With HSE06, we obtain for Cu₂InAlSeS₃ [P1] an electron effective mass m* of 0.20 m_0.

With r²SCAN+D3(BJ), we obtain for HfZr2S2Se2Te2 [Cm] a density of states within about 0.2 eV of the Fermi energy of 0.100 states/eV per atom.